Calculated properties

Ba3 Zn1 [P4/mmm] | r2SCAN | resistivity times mean free path along worst axis 126 ×10⁻¹⁶ Ω m²
AcMgOsO6 [P312] | r2SCAN shifted to the HSE06 gap | refractive index at 589 nm 1.58
Co2 Pt1 Ti1 [P4/mmm] | r2SCAN | spin wave stiffness 866 meV Å² | exchange stiffness 12 pJ/m
Rb3 Te4 Tl1 [Immm] | r2SCAN+rVV10 shifted to the HSE06 gap | refractive index at 589 nm 3.31
C9H6O3OsTe [P21/c], 189Os Mössbauer spectrum | r2SCAN+rVV10 | quadrupole coupling (Os) -24.58 mm/s | field gradient Vzz (Os) -34.5 ×10²¹ V/m² | field gradient's asymmetry (Os) 0.03
Ir1 Ru1 [Pmma], 193Ir Mössbauer spectrum | r2SCAN | quadrupole splitting (Ir) 0.09 mm/s | field gradient Vzz (Ir) 0.54 ×10²¹ V/m² | field gradient's asymmetry (Ir) 0.38
Ca2MnRh4P3 [P-4m2] | r2SCAN with spin–orbit coupling | orbital moments (spins along c, Mn) 0.021 μB | orbital moments (spins along a, Mn) 0.016 μB
Ba2LaSbO6 [R-3], Y on Ba's site, in the growth that favours it most | r2SCAN with HSE06 band edges | formation energy with Fermi level at valence band top (charge +1) -0.84 eV | formation energy with Fermi level at valence band top (charge -1) 7.70 eV
Au1 Ga1 Mg1 Pd1 [Pmmm] | r2SCAN | field gradient Vzz (Au) 12.8 ×10²¹ V/m² | field gradient's asymmetry (Au) 0.00 | quadrupole coupling size (Au) 169 MHz | highest NQR line (Au) 84.6 MHz
Bi6 O19 Sr4 [I23] | r2SCAN | rms displacement along one axis at 0 K (Sr) 0.046 Å | rms displacement along one axis at 0 K (Bi) 0.028 Å | rms displacement along one axis at 0 K (O) 0.060 Å
Nb4Ru4Ir [I4/mmm], 193Ir Mössbauer spectrum | r2SCAN | quadrupole splitting (Ir) -1.27 mm/s | field gradient Vzz (Ir) -8.22 ×10²¹ V/m² | field gradient's asymmetry (Ir) 0.00
Ba1 O2 Zn1 [P3121], H interstitial, in the growth that favours it most | r2SCAN with HSE06 band edges | formation energy with Fermi level in mid gap 0.63 eV